DFT results

* rock-salt ThN (Fm-3m), (100) surface: r²SCAN E_vac − E_F 2.2 eV [measured: ThN (Fm-3m): work function = 3.1 eV]
* ZnHf6N3 (P21/m), (20-1) surface: r²SCAN E_vac − E_F 4.2 eV
* LaNi₂As₂(113) slab (Pnma), treated as non-magnetic: r²SCAN E_vac − E_F 3.9 eV
* NiPtCuIn(110) slab (Pmmm), treated as non-magnetic: r²SCAN E_vac − E_F 4.2 eV
* Co₅Al₃(110) slab (Cmmm): r²SCAN E_vac − E_F 4.5 eV
* Zr3In (Pm-3m), (111) surface: r²SCAN E_vac − E_F 4.1 eV
* ZrRuB(211) slab (Pmma): PBEsol E_vac − E_F 4.1 eV
* ThNi2Si2 (I4/mmm), (103) surface, no spin: r²SCAN E_vac − E_F 3.9 eV
* Sc2Pt (Pnma), (102) surface: r²SCAN E_vac − E_F 3.0 eV
* MoPt₈(411) slab (I4/mmm): r²SCAN E_vac − E_F 5.4 eV
* W₅Re₂Ge₂(001) slab (I4/mmm): r²SCAN E_vac − E_F 4.5 eV
* MoAlSi(11-22) slab (P3₂12): r²SCAN E_vac − E_F 4.5 eV
* Ta₄GeC₃(10-12) slab (P6₃/mmc): r²SCAN E_vac − E_F 3.8 eV
* beta-brass (CuZn) (Pm-3m), (211) surface: r²SCAN E_vac − E_F 4.5 eV
* monoclinic Nb₆C₅(11-2) slab: r²SCAN E_vac − E_F 3.7 eV
* Nb₄FeOs₃Sb₄(110) slab (P-43m), treated as non-magnetic: r²SCAN E_vac − E_F 4.1 eV